Calculated properties

Task: estimate the MS2 result for trigonal SrMg2N2 in P-3m1, #164 (on the lattice of CaMg2N2).
Answer: hole mass (harmonic mean over directions) 0.502 m_e

Q: What does DFT-PBEsol give for cubic beryllium telluride in F-43m, #216 (+2% uniaxial strain along [111], other dimensions held)?
A: The hole mass (harmonic mean over directions) is 0.283 m_e, the energy relative to the unstrained cell is 3.151 meV/atom and the uniaxial stress, positive in tension is 2.465 GPa.

Q: What does DFT-r2SCAN give for antifluorite dipotassium telluride (+2% biaxial strain in the (001) plane) (remark: doubtful)?
A: The hole mass (harmonic mean over directions) is 2.538 m_e.

Q: What does AM05 give for germanium disulphide-II (remark: doubtful)?
A: The hole mass (harmonic mean over directions) is 0.615 m_e.

Q: What does optB88-vdW give for rocksalt barium monosulfide in Fm-3m, #225?
A: The hole mass (harmonic mean over directions) is 0.577 m_e.

Q: What does PBE+D3(BJ) give for CaC2-type barium dioxide (at 2.5 GPa)?
A: The hole mass (harmonic mean over directions) is 2.838 m_e.

Q: What does DFT-PBEsol give for trigonal InAl2P2As in P3m1, #156?
A: The hole mass (harmonic mean over directions) is 0.222 m_e, the shear modulus (Hill average) is 37.65 GPa, the Young's modulus (Hill average) is 96.62 GPa, the elastic constant C11 is 130.8 GPa and the elastic constant C12 is 48.30 GPa.

Q: What does revTPSS give for tetragonal GaAl2N3 in I4/mmm, #139 (+3% uniaxial strain along [100], other dimensions held) (remark: doubtful)?
A: The hole mass (harmonic mean over directions) is 0.523 m_e.